DFT results

[r2SCAN+SOC] C5 Ta4 Ti1 [#166], Si_C (site 2 of 3), 1 out of 20: DOS near EF (about ±0.4 eV) = 0.296 states/eV per atom
[DFT (PBEsol)] KNa2 [P63/mmc], (10-10) surface, 6.3 Å film: surface formation energy = 0.18 J/m^2
[HSE06 hybrid DFT] Al1 C4 Ru1 Ti6 [#187]: DOS near EF (about ±0.4 eV) = 0.294 states/eV per atom
[rev-vdW-DF2] La2 Ni1 S1 [#63], S_i^{×}, supercell of 32 atoms: DOS near EF (about ±0.4 eV) = 0.660 states/eV per atom
[PBEsol+SOC] C15 YbCo2, Ti_Yb, 25% Ti doping (remark: 4f moments left out): DOS near EF (about ±0.4 eV) = 1.288 states/eV per atom, net magnetic moment of the simulation cell (spin only) = 4.23 μ_B, maximum spin magnetic moment on a single atom = 0.701 μ_B, max. abs. orbital moment on a single atom = 0.060 μ_B
[r2SCAN meta-GGA] Pb3 S1 Se4 Sn2 [#139]: cell length a = 4.297 Å, length of lattice vector c = 30.38 Å, crystallographic density Dx = 7.147 g/cm^3, mean nearest-neighbour distance = 3.006 Å, minimum interatomic distance = 2.951 Å
[MEAM (force field)] MoPd8 [I4/mmm], (110) surface, 11.6 Å film: surface formation energy = 1.62 J/m^2
[WC] La1 Ni1 Sb1(11-20) surface [#194], film thickness 4.4 Å: electron affinity χ = 3.49 eV